Relaxed structures from a DFT study of C on Si's site near the interface of SiO2 on the polar faces of 4H-SiC

They can include metastable forms and reference structures, such as a clean host or a free molecule. Learned potentials proposed many of the starting structures, and made any amorphous part.

A periodic cell (C92H8O63Si119, charge +2), relaxed in r2SCAN:
282
Lattice="11.0972 0 0 -0.4268 11.089 0 -0.8096 0.6209 25.9901" pbc="T T T"
C 4.117 4.635 0.458
C 5.014 1.631 0.617
C 3.191 7.625 0.619
C 7.999 1.067 0.748
C 1.93 2.405 0.73
C 0.99 5.321 0.699
C 6.194 6.886 0.667
C 8.303 9.078 0.666
C 2.361 10.596 0.737
C 10.895 0.148 0.754
C 10.042 3.082 0.788
C 7.074 3.913 0.773
C 9.208 6.108 0.786
C 0.214 8.322 0.776
C 5.337 9.825 0.753
Si 2.786 5.856 1.136
Si 3.678 2.911 1.19
Si 5.775 5.152 1.271
Si 7.877 7.358 1.327
Si 4.9 8.094 1.307
Si 1.931 8.842 1.318
Si 7.055 10.348 1.273
Si 4.074 11.055 1.345
Si 1.505 0.689 1.367
Si 6.642 2.205 1.361
Si 0.641 3.601 1.366
Si 8.771 4.355 1.384
Si -0.195 6.617 1.412
Si 10.019 9.536 1.355
Si 9.675 1.393 1.494
C 3.657 2.91 3.134
C 2.777 5.851 3.102
C 1.5 0.69 3.248
C 6.625 2.173 3.237
C 0.649 3.626 3.247
C 5.756 5.133 3.176
C 7.9 7.348 3.212
C 4.903 8.089 3.197
C 1.932 8.826 3.212
C 10.025 9.544 3.239
C 7.058 10.332 3.183
C 4.068 11.052 3.225
C 9.631 1.409 3.326
C 8.764 4.383 3.254
C -0.197 6.594 3.267
Si 3.215 1.196 3.842
Si 5.335 3.41 3.831
Si 2.371 4.139 3.803
Si 7.462 5.62 3.84
Si 4.471 6.358 3.806
Si 1.524 7.09 3.83
Si 6.611 8.59 3.825
Si 3.631 9.324 3.85
Si 6.195 0.45 3.857
Si 0.24 1.915 3.913
Si 8.327 2.658 3.886
Si 10.474 4.866 3.878
Si 9.605 7.828 3.872
Si 0.646 10.047 3.865
Si 8.751 10.772 3.89
C 6.191 0.433 5.749
C 3.208 1.187 5.749
C 5.334 3.398 5.734
C 2.367 4.137 5.722
C 7.462 5.614 5.735
C 4.474 6.359 5.715
C 1.516 7.088 5.732
C 6.609 8.581 5.727
C 3.629 9.319 5.748
C 0.223 1.912 5.788
C 8.319 2.649 5.766
C 10.466 4.866 5.76
C 9.605 7.824 5.757
C 0.642 10.045 5.763
C 8.744 10.77 5.772
Si 1.505 0.682 6.398
Si 9.601 1.411 6.384
Si 6.607 2.153 6.375
Si 3.635 2.905 6.382
Si 0.662 3.643 6.376
Si 8.749 4.378 6.367
Si 5.75 5.126 6.355
Si 2.784 5.856 6.373
Si -0.194 6.594 6.363
Si 7.886 7.343 6.358
Si 4.904 8.08 6.366
Si 1.929 8.811 6.381
Si 10.032 9.546 6.394
Si 7.036 10.291 6.393
Si 4.059 11.039 6.387
C 8.743 4.374 8.246
C 5.739 5.127 8.242
C -0.199 6.598 8.242
C 7.874 7.348 8.236
C 1.494 0.684 8.29
C 9.589 1.406 8.258
C 6.593 2.141 8.26
C 3.628 2.9 8.284
C 0.658 3.644 8.258
C 2.773 5.857 8.275
C 4.899 8.079 8.264
C 1.921 8.812 8.276
C 10.024 9.551 8.28
C 7.026 10.294 8.287
C 4.049 11.035 8.286
Si 7.005 3.869 8.844
Si 9.178 6.128 8.831
Si 7.887 0.928 8.924
Si 4.897 1.662 8.949
Si 1.926 2.413 8.929
Si 10.052 3.12 8.857
Si 4.048 4.62 8.924
Si 1.069 5.361 8.915
Si 6.178 6.843 8.896
Si 3.203 7.578 8.922
Si 0.213 8.314 8.906
Si 8.31 9.059 8.911
Si 5.322 9.795 8.932
Si 2.348 10.534 8.922
Si -0.648 11.278 8.914
C 10.055 3.106 10.72
C 6.985 3.86 10.696
C 9.166 6.134 10.68
C 7.88 0.934 10.833
C 1.913 2.425 10.831
C 4.043 4.622 10.832
C 1.058 5.359 10.823
C 6.169 6.842 10.793
C 3.197 7.581 10.828
C 0.197 8.31 10.797
C 8.297 9.058 10.805
C 5.312 9.796 10.839
C 2.334 10.537 10.81
C -0.665 11.288 10.803
C 4.884 1.661 10.879
Si 8.726 4.375 11.119
Si 1.473 0.693 11.424
Si 5.77 5.108 11.414
Si -0.258 6.578 11.416
Si 7.88 7.315 11.408
Si 1.897 8.816 11.44
Si 10.009 9.559 11.416
Si 9.583 1.438 11.476
Si 6.606 2.177 11.478
Si 3.601 2.915 11.524
Si 0.604 3.641 11.47
Si 2.766 5.861 11.478
Si 4.899 8.073 11.489
Si 7.017 10.296 11.469
Si 4.022 11.013 11.512
C 8.744 4.339 12.842
C 1.475 0.689 13.269
C 5.819 5.082 13.292
C -0.287 6.543 13.313
C 7.902 7.274 13.297
C 1.876 8.807 13.31
C 10.011 9.565 13.28
C 9.578 1.454 13.439
C 6.62 2.18 13.408
C 0.564 3.638 13.402
C 2.786 5.867 13.381
C 4.916 8.056 13.427
C 7.016 10.286 13.356
C 4.017 10.987 13.437
C 3.582 2.926 13.48
Si 7.635 5.446 13.832
Si 8.354 2.887 13.915
Si 10.194 4.803 13.878
Si 1.415 7.086 13.924
Si 9.591 7.826 13.881
Si 0.607 10.063 13.904
Si 6.162 0.438 14.024
Si 3.148 1.156 14.007
Si 0.214 1.894 14.006
Si 5.345 3.418 14
Si 4.555 6.303 13.97
Si 6.654 8.531 13.991
Si 8.723 10.781 13.977
Si 2.237 4.203 14.063
Si 3.548 9.22 14.076
C 8.718 4.416 15.173
H 1.241 7.162 15.367
O 9.523 7.948 15.507
O 0.628 10.245 15.536
O 6.053 0.463 15.638
O 2.915 1.036 15.63
O 0.401 1.712 15.638
O 5.51 3.616 15.627
O 4.806 6.151 15.594
O 6.968 8.548 15.616
O 8.715 10.502 15.601
O 1.96 4.478 15.665
O 3.32 8.919 15.682
Si 1.45 0.592 16.231
Si 8.458 8.992 16.178
H 8.704 4.448 16.26
Si 5.167 4.891 16.575
Si 2.363 5.116 17.112
O 2.401 6.726 17.095
Si 2.978 8.246 17.147
Si 6.194 0.678 17.231
O 3.839 4.543 17.42
O 7.451 1.672 17.451
O 6.238 5.217 17.732
O 8.688 8.896 17.746
O 1.495 0.452 17.83
O 4.869 1.358 17.874
O 4.378 8.213 17.936
O 6.044 10.311 17.882
O 1.858 9.082 17.96
O 9.905 1.366 18.253
O 1.457 4.554 18.327
H -0.378 1.714 18.63
Si 8.507 2.084 18.588
O 8.687 3.7 18.648
Si 5.49 9.05 18.749
O 8.865 6.43 18.771
Si 1.332 10.308 18.886
Si 8.295 7.938 18.988
O 6.684 8.008 19.093
Si 4.498 2.118 19.27
O 2.933 2.548 19.272
Si 5.816 4.964 19.326
O 5.422 3.41 19.487
Si 1.86 3.675 19.641
Si 8.631 5.036 19.575
O -0.083 10.058 19.642
H 4.761 5.866 19.775
O 7.914 1.485 20.01
O 2.416 10.623 20.018
O 4.86 9.611 20.104
O 0.472 2.991 20.174
O 7.155 5.166 20.222
O 8.958 8.553 20.32
O 4.812 1.119 20.486
O 9.742 4.85 20.735
Si 10.003 9.665 20.833
Si 3.862 10.692 20.803
O 2.425 4.61 20.862
Si -0.523 3.597 21.325
Si 8.633 1.167 21.404
O 9.109 10.925 21.395
O 9.557 2.43 21.783
O 1.075 6.664 21.764
O -0.244 9.011 22.057
Si 1.68 5.213 22.171
O 3.917 10.426 22.353
O 7.348 1.088 22.549
O 0.435 4.187 22.51
Si 0.198 7.62 22.731
O 9.948 6.801 23.164
C 6.504 0.83 23.487
O 2.614 5.408 23.483
O 5.493 1.587 23.663
O 1.123 7.85 24.049
O 8.789 4.511 24.108
O 4.333 3.674 24.206
O 6.598 8.454 24.23
O 2.854 1.507 24.286
O 9.768 2.107 24.331
O 5.171 6.018 24.277
O 3.903 8.129 24.258
O 8.736 10.488 24.306
O 6.208 10.914 24.27
O 0.062 11.403 24.303
Si 9.565 5.924 24.45
O 2.308 10.055 24.364
Si 3.796 5.148 24.557
Si 4.254 2.174 24.717
Si 5.326 7.558 24.784
Si 2.417 8.516 24.751
Si 7.356 9.78 24.81
Si 10.121 0.626 24.885
Si 1.567 11.348 24.876
Si 8.806 3.188 25.06
O 7.447 2.197 25.339
O -0.127 5.69 25.275
O 8.522 6.833 25.323
H 1.023 3.034 25.624
H 4.471 10.447 25.648
H 6.3 4.518 25.669
H -0.614 8.891 25.67

A periodic cell (C92H8O63Si119, charge +2), relaxed in r2SCAN:
282
Lattice="11.0972 0 0 -0.4268 11.089 0 -0.8096 0.6209 25.9901" pbc="T T T"
C 4.032 4.601 0.475
C 4.877 1.602 0.638
C 3.121 7.619 0.621
C 8.186 9.052 0.632
C 10.783 0.119 0.728
C 7.9 1.043 0.712
C 1.83 2.379 0.742
C 0.912 5.294 0.691
C 6.104 6.857 0.673
C 2.249 10.549 0.743
C 9.948 3.052 0.755
C 6.982 3.883 0.764
C 9.129 6.076 0.765
C 0.122 8.291 0.773
C 5.238 9.805 0.79
Si 2.708 5.838 1.133
Si 3.57 2.887 1.221
Si 6.543 2.172 1.336
Si 5.691 5.122 1.279
Si 7.795 7.336 1.311
Si 4.822 8.072 1.33
Si 1.836 8.81 1.33
Si 9.915 9.51 1.33
Si 6.966 10.332 1.268
Si 1.392 0.659 1.357
Si 0.542 3.574 1.358
Si 8.687 4.322 1.363
Si -0.279 6.59 1.407
Si 3.961 11.024 1.363
Si 9.574 1.371 1.469
C 3.579 2.888 3.149
C 2.711 5.831 3.101
C 1.421 0.664 3.242
C 6.55 2.146 3.222
C 0.574 3.605 3.242
C 8.695 4.359 3.241
C 5.688 5.107 3.18
C 7.835 7.323 3.201
C 4.836 8.063 3.21
C 1.86 8.799 3.218
C 9.95 9.52 3.224
C 6.988 10.31 3.18
C 3.986 11.028 3.236
C 9.556 1.388 3.31
C -0.264 6.568 3.262
Si 3.137 1.173 3.847
Si 5.267 3.384 3.831
Si 2.297 4.12 3.804
Si 7.399 5.597 3.835
Si 4.406 6.334 3.812
Si 1.457 7.066 3.832
Si 6.55 8.569 3.825
Si 6.124 0.427 3.854
Si 0.165 1.894 3.905
Si 8.257 2.635 3.873
Si 10.404 4.843 3.874
Si 9.54 7.807 3.865
Si 3.562 9.299 3.858
Si 0.572 10.023 3.861
Si 8.684 10.753 3.882
C 6.141 0.413 5.746
C 5.285 3.377 5.733
C 2.316 4.12 5.722
C 7.416 5.596 5.731
C 4.426 6.338 5.718
C 1.467 7.068 5.732
C 6.563 8.562 5.725
C 3.154 1.168 5.751
C 0.172 1.894 5.784
C 8.269 2.63 5.758
C 10.416 4.848 5.756
C 9.558 7.806 5.753
C 3.579 9.299 5.752
C 0.592 10.025 5.76
C 8.697 10.753 5.767
Si 1.455 0.664 6.398
Si 9.554 1.394 6.381
Si 6.561 2.134 6.373
Si 3.587 2.887 6.381
Si 0.614 3.625 6.374
Si 8.704 4.359 6.364
Si 5.706 5.106 6.354
Si 2.737 5.838 6.375
Si -0.24 6.575 6.363
Si 7.842 7.325 6.356
Si 4.86 8.061 6.366
Si 1.881 8.792 6.382
Si 9.986 9.528 6.393
Si 6.992 10.274 6.391
Si 4.011 11.021 6.387
C 8.717 4.358 8.245
C 5.713 5.111 8.239
C -0.225 6.583 8.243
C 7.85 7.333 8.234
C 1.465 0.669 8.29
C 9.563 1.391 8.258
C 6.567 2.126 8.258
C 3.599 2.885 8.282
C 0.631 3.629 8.258
C 2.746 5.842 8.276
C 4.873 8.063 8.263
C 1.893 8.797 8.276
C 9.998 9.536 8.28
C 7.001 10.279 8.284
C 4.021 11.02 8.285
Si 6.983 3.855 8.841
Si 9.154 6.115 8.83
Si 7.865 0.915 8.923
Si 4.873 1.649 8.945
Si 1.9 2.398 8.931
Si 10.029 3.106 8.858
Si 4.024 4.606 8.921
Si 1.044 5.346 8.917
Si 6.156 6.829 8.891
Si 3.179 7.564 8.921
Si 0.19 8.3 8.909
Si 8.288 9.045 8.91
Si 5.3 9.781 8.927
Si 2.323 10.52 8.923
Si -0.672 11.265 8.916
C 10.055 3.095 10.724
C 6.984 3.848 10.693
C 9.163 6.123 10.68
C 7.88 0.923 10.834
C 1.908 2.412 10.837
C 4.038 4.611 10.827
C 1.053 5.345 10.828
C 6.168 6.831 10.786
C 3.194 7.57 10.828
C 0.196 8.298 10.8
C 8.297 9.048 10.806
C 5.311 9.785 10.831
C 2.33 10.524 10.812
C -0.667 11.277 10.807
C 4.881 1.651 10.874
Si 8.724 4.365 11.116
Si 1.474 0.68 11.431
Si 5.769 5.097 11.403
Si -0.258 6.566 11.419
Si 7.88 7.306 11.405
Si 1.898 8.804 11.446
Si 10.014 9.548 11.42
Si 9.587 1.43 11.479
Si 6.606 2.166 11.473
Si 3.602 2.907 11.52
Si 0.606 3.629 11.482
Si 2.766 5.85 11.476
Si 4.903 8.064 11.48
Si 7.018 10.285 11.464
Si 4.025 11.002 11.501
C 8.764 4.327 12.84
C 1.498 0.677 13.283
C 5.835 5.075 13.276
C -0.269 6.535 13.319
C 7.918 7.267 13.296
C 1.898 8.796 13.323
C 10.035 9.56 13.286
C 7.035 10.281 13.349
C 6.636 2.172 13.402
C 0.586 3.629 13.431
C 2.804 5.861 13.378
C 4.941 8.052 13.413
C 4.041 10.978 13.419
C 9.605 1.452 13.452
C 3.602 2.922 13.476
Si 7.649 5.44 13.821
Si 8.368 2.88 13.914
Si 10.209 4.797 13.881
Si 1.437 7.074 13.935
Si 9.609 7.819 13.878
Si 0.636 10.051 13.927
Si 6.182 0.43 14.015
Si 3.185 1.149 13.99
Si 0.252 1.877 14.026
Si 5.366 3.413 13.99
Si 4.577 6.3 13.951
Si 6.679 8.529 13.993
Si 8.743 10.78 13.961
Si 2.269 4.202 14.076
Si 3.584 9.215 14.065
C 8.726 4.417 15.166
H 1.283 7.141 15.384
O 9.552 7.952 15.502
O 6.063 0.44 15.63
O 3.006 1.029 15.618
O 5.553 3.625 15.612
O 4.853 6.165 15.57
O 7.011 8.566 15.617
O 0.708 10.227 15.569
O 8.75 10.526 15.584
O 0.495 1.675 15.673
O 2.042 4.496 15.686
O 3.416 8.928 15.678
Si 8.506 9.017 16.168
Si 1.585 0.554 16.272
H 8.702 4.46 16.251
Si 5.25 4.916 16.552
H 10.498 1.85 17.063
Si 2.471 5.143 17.127
O 2.543 6.76 17.116
Si 6.316 0.735 17.198
Si 3.192 8.251 17.157
O 7.531 1.793 17.282
O 3.947 4.564 17.43
O 6.351 5.288 17.664
O 8.796 8.985 17.726
O 1.748 0.432 17.868
O 5.001 1.375 17.914
O 10.109 1.566 17.9
O 4.631 8.218 17.881
O 6.211 10.387 17.889
O 2.213 9.135 18.08
O 1.578 4.58 18.345
Si 8.698 2.173 18.354
O 8.806 3.803 18.459
O 9.046 6.51 18.669
Si 5.693 9.092 18.72
Si 8.48 8.001 18.969
Si 1.611 10.336 18.972
O 6.868 8.064 19.119
Si 4.678 2.218 19.267
O 3.117 2.616 19.321
Si 6.003 5.046 19.276
O 5.623 3.486 19.442
Si 8.821 5.093 19.443
O 8.276 1.46 19.73
Si 1.984 3.703 19.663
O 0.227 9.938 19.659
H 4.942 5.926 19.757
O 7.36 5.25 20.129
O 5.034 9.644 20.096
O 0.648 2.971 20.192
O 2.648 10.675 20.215
O 9.156 8.604 20.289
O 5.03 1.244 20.524
O 9.955 4.889 20.566
Si -0.88 9.704 20.808
Si 4.178 10.816 20.756
O 2.514 4.676 20.88
Si 8.793 1.161 21.247
Si -0.422 3.602 21.247
O 9.507 11.071 21.224
O 9.615 2.512 21.685
O 1.107 6.703 21.781
O -0.164 9.032 22.104
O 7.581 0.813 22.195
Si 1.698 5.24 22.163
O 4.615 10.563 22.41
O 0.467 4.216 22.482
Si 0.193 7.616 22.75
O 9.941 6.786 23.159
C 5.049 11.234 23.411
O 2.57 5.435 23.517
O 4.947 1.269 23.722
O 8.73 4.491 24.086
O 1.088 7.87 24.092
O 4.229 3.613 24.211
O 3.867 8.17 24.248
O 6.543 8.341 24.212
O 5.895 10.762 24.245
O 9.726 2.085 24.308
O 5.083 5.975 24.298
O 2.321 10.117 24.321
O 8.515 10.496 24.269
O -0.108 11.194 24.326
O 2.495 1.599 24.381
Si 9.522 5.892 24.426
Si 3.72 5.1 24.585
Si 3.968 2.149 24.765
Si 5.253 7.509 24.793
Si 2.379 8.55 24.763
Si 7.166 9.752 24.755
Si 9.532 11.666 24.841
Si 1.392 11.3 24.889
Si 8.71 3.139 25.005
O 7.353 2.14 25.3
O -0.175 5.664 25.268
O 8.488 6.804 25.313
H 0.936 3.018 25.637
H 6.212 4.488 25.66
H -0.692 8.859 25.667
H 4.357 10.418 25.694

A periodic cell (C92H8O63Si119, charge +1, net moment 1 μB), relaxed in r2SCAN:
282
Lattice="11.0972 0 0 -0.4268 11.089 0 -0.8096 0.6209 25.9901" pbc="T T T"
C 4.051 4.608 0.499
C 3.139 7.624 0.626
C 7.92 1.055 0.742
C 4.889 1.62 0.708
C 0.936 5.304 0.718
C 6.128 6.864 0.691
C 8.24 9.038 0.705
C 10.81 0.122 0.752
C 1.853 2.386 0.768
C 9.979 3.058 0.78
C 7.003 3.891 0.785
C 9.148 6.08 0.796
C 0.149 8.294 0.794
C 5.258 9.809 0.816
C 2.274 10.557 0.765
Si 2.726 5.842 1.156
Si 3.584 2.9 1.272
Si 5.714 5.126 1.304
Si 6.993 10.334 1.294
Si 1.42 0.667 1.387
Si 6.569 2.184 1.378
Si 0.571 3.584 1.385
Si 8.709 4.326 1.389
Si -0.256 6.588 1.43
Si 7.822 7.322 1.359
Si 4.84 8.074 1.354
Si 1.86 8.812 1.352
Si 9.959 9.509 1.38
Si 3.982 11.027 1.405
Si 9.598 1.376 1.495
C 2.728 5.838 3.115
C 6.568 2.153 3.249
C 3.593 2.898 3.179
C 5.705 5.112 3.197
C 7.849 7.323 3.232
C 4.852 8.066 3.226
C 1.879 8.803 3.233
C 7.005 10.313 3.197
C 1.44 0.669 3.261
C 9.575 1.391 3.326
C 0.592 3.612 3.26
C 8.712 4.362 3.258
C -0.249 6.574 3.28
C 9.974 9.525 3.254
C 4.003 11.031 3.264
Si 2.313 4.128 3.829
Si 4.423 6.336 3.832
Si 1.473 7.068 3.85
Si 6.566 8.569 3.847
Si 6.145 0.43 3.877
Si 3.155 1.178 3.874
Si 0.184 1.899 3.924
Si 8.277 2.638 3.897
Si 5.286 3.39 3.857
Si 10.421 4.847 3.894
Si 7.416 5.596 3.86
Si 9.559 7.807 3.89
Si 3.58 9.299 3.881
Si 0.595 10.026 3.886
Si 8.703 10.755 3.903
C 5.297 3.382 5.749
C 2.326 4.127 5.735
C 7.426 5.598 5.747
C 4.437 6.341 5.731
C 1.478 7.071 5.743
C 6.574 8.566 5.74
C 6.154 0.418 5.76
C 3.167 1.173 5.767
C 0.185 1.899 5.794
C 8.282 2.635 5.772
C 10.427 4.852 5.768
C 9.569 7.809 5.768
C 3.591 9.301 5.767
C 0.606 10.029 5.775
C 8.709 10.756 5.779
Si 1.466 0.669 6.41
Si 9.564 1.398 6.391
Si 6.572 2.14 6.386
Si 3.598 2.895 6.394
Si 0.624 3.631 6.385
Si 8.714 4.364 6.379
Si 5.716 5.112 6.37
Si 2.748 5.844 6.388
Si -0.231 6.58 6.375
Si 7.851 7.328 6.37
Si 4.87 8.065 6.381
Si 1.892 8.796 6.396
Si 9.996 9.532 6.404
Si 7.001 10.278 6.403
Si 4.022 11.025 6.4
C 5.721 5.114 8.25
C -0.218 6.586 8.249
C 7.857 7.334 8.243
C 1.473 0.672 8.294
C 9.57 1.394 8.259
C 6.575 2.13 8.264
C 3.609 2.889 8.288
C 0.638 3.633 8.259
C 8.725 4.362 8.252
C 2.754 5.845 8.283
C 4.882 8.064 8.272
C 1.901 8.796 8.282
C 10.005 9.536 8.285
C 7.008 10.281 8.289
C 4.03 11.022 8.291
Si 6.988 3.86 8.846
Si 9.159 6.118 8.836
Si 7.868 0.919 8.92
Si 4.878 1.654 8.946
Si 1.906 2.406 8.925
Si 10.034 3.111 8.853
Si 4.029 4.612 8.926
Si 1.05 5.353 8.915
Si 6.161 6.832 8.899
Si 3.185 7.567 8.926
Si 0.195 8.303 8.91
Si 8.291 9.048 8.911
Si 5.305 9.784 8.931
Si 2.328 10.522 8.92
Si -0.67 11.268 8.91
C 10.054 3.101 10.711
C 6.988 3.849 10.696
C 9.168 6.125 10.685
C 7.879 0.922 10.825
C 1.911 2.416 10.825
C 4.042 4.613 10.832
C 1.058 5.354 10.822
C 6.172 6.829 10.794
C 3.199 7.569 10.832
C 0.2 8.3 10.801
C 8.296 9.048 10.804
C 5.314 9.782 10.834
C 2.334 10.521 10.805
C -0.666 11.277 10.796
C 4.883 1.651 10.874
Si 8.736 4.359 11.111
Si 1.481 0.677 11.395
Si 9.588 1.429 11.446
Si 0.611 3.635 11.449
Si 5.777 5.093 11.402
Si -0.249 6.567 11.413
Si 7.887 7.302 11.402
Si 1.907 8.799 11.436
Si 10.015 9.546 11.399
Si 6.611 2.162 11.457
Si 3.605 2.904 11.505
Si 2.772 5.847 11.471
Si 4.91 8.057 11.478
Si 7.022 10.282 11.454
Si 4.028 10.995 11.487
C 8.75 4.344 12.834
C 1.495 0.68 13.243
C 5.829 5.077 13.282
C -0.267 6.541 13.321
C 7.914 7.273 13.3
C 1.898 8.796 13.321
C 10.022 9.562 13.264
C 7.029 10.284 13.348
C 9.593 1.458 13.415
C 6.635 2.17 13.387
C 0.582 3.646 13.391
C 2.8 5.862 13.382
C 4.939 8.046 13.421
C 4.033 10.974 13.409
C 3.595 2.922 13.468
Si 7.649 5.44 13.812
Si 0.241 1.895 13.921
Si 8.368 2.882 13.887
Si 10.208 4.799 13.858
Si 1.439 7.073 13.931
Si 9.609 7.822 13.862
Si 0.625 10.051 13.864
Si 8.742 10.786 13.935
Si 6.173 0.431 13.987
Si 3.181 1.146 13.956
Si 5.366 3.403 13.963
Si 4.575 6.29 13.953
Si 6.678 8.528 13.982
Si 2.261 4.198 14.058
Si 3.587 9.206 14.057
C 8.738 4.409 15.158
H 1.304 7.143 15.388
O 9.553 7.965 15.492
O 0.653 10.243 15.502
O 6.001 0.457 15.608
O 2.976 1.023 15.592
O 0.475 1.735 15.565
O 5.559 3.582 15.595
O 4.837 6.128 15.586
O 7.003 8.573 15.618
O 8.745 10.539 15.571
O 2.016 4.491 15.682
O 3.45 8.887 15.688
Si 1.51 0.588 16.148
Si 8.503 9.028 16.143
H 8.72 4.46 16.243
Si 5.229 4.856 16.533
H 10.507 2.014 16.77
Si 2.475 5.084 17.131
Si 6.274 0.768 17.157
O 7.471 1.853 17.212
O 2.625 6.701 17.181
Si 3.11 8.256 17.156
O 3.932 4.452 17.409
O 10.129 1.791 17.634
O 1.508 0.465 17.743
O 6.299 5.229 17.681
O 8.8 8.979 17.71
O 1.87 9.04 17.847
O 6.23 10.43 17.846
O 4.989 1.36 17.963
O 4.383 8.5 18.133
Si 8.713 2.239 18.174
O 1.59 4.507 18.364
O 8.71 3.829 18.493
O 8.999 6.506 18.723
Si 1.36 10.291 18.712
Si 5.694 9.199 18.75
O 6.782 8.017 18.943
Si 8.401 7.997 18.923
Si 4.614 2.138 19.334
Si 5.894 5.015 19.276
O 3.032 2.468 19.412
O 8.472 1.345 19.501
O 5.493 3.468 19.506
Si 8.714 5.1 19.487
O 0.041 9.945 19.547
Si 1.918 3.607 19.685
H 4.836 5.92 19.716
O 2.633 10.569 19.724
O 7.243 5.253 20.148
O 0.521 2.941 20.185
O 5.495 9.828 20.247
O 8.977 8.637 20.289
O 5.058 1.234 20.619
O 9.822 4.858 20.635
Si -0.948 9.634 20.772
O 2.452 4.541 20.928
Si 8.856 1.089 21.029
Si 5.562 11.145 21.138
Si -0.53 3.566 21.266
O 9.511 11.019 21.292
O 7.43 0.597 21.661
O 9.46 2.455 21.655
O 1.086 6.594 21.804
O -0.155 8.938 21.993
Si 1.651 5.13 22.209
O 0.382 4.129 22.504
O 4.983 10.613 22.634
Si 0.21 7.571 22.743
O 9.94 6.793 23.182
O 2.533 5.328 23.554
C 5.228 11.274 23.701
O 5.006 1.245 23.941
O 1.124 7.893 24.049
O 8.758 4.492 24.105
O 6.535 8.405 24.233
O 9.703 2.066 24.306
O 4.287 3.617 24.261
O 5.06 6.004 24.294
O 3.888 8.202 24.259
O 2.342 10.137 24.335
O 8.589 10.464 24.29
O -0.066 11.232 24.332
O 2.531 1.626 24.416
Si 9.528 5.905 24.463
O 6.107 10.907 24.529
Si 3.724 5.096 24.62
Si 5.26 7.529 24.82
Si 2.395 8.569 24.772
Si 3.976 2.186 24.873
Si 7.28 9.707 24.872
Si 1.428 11.322 24.92
Si 9.576 11.668 24.88
Si 8.737 3.153 25.046
O 7.366 2.187 25.326
O -0.162 5.687 25.282
O 8.473 6.813 25.325
H 0.967 3.029 25.663
H 6.23 4.488 25.682
H -0.672 8.869 25.688
H 4.337 10.41 25.726
